First-principles data

crystal, space group, system, method, remark, result
amorphous Al2O3 with 7.2×10¹⁴ OH/cm², -, "MoCl5 adsorbed on a full inhibitor layer of HCOOH (bound by HCOOH + OH* → CHO2* + H2O; 4.5 per nm²), less one molecule per cell,, surface cell area 1.11 nm²", HSE06-D3(BJ)//r2SCAN+rVV10, not checked against measurements; one patch of a glass that a learned potential made; the slab has a lower form, ΔE_ads for the molecularly adsorbed state (negative = stable) -1.59 eV
ceria (CeO2), Fm-3m, Zn on Ce's site, r2SCAN, -, "local magnetic moment on the Zn atom in charge state +4, within its PAW sphere 0.01 μB; local magnetic moment on the Zn atom in charge state +3, within its PAW sphere 0.01 μB; local magnetic moment on the Zn atom in charge state +1, within its PAW sphere 0.00 μB"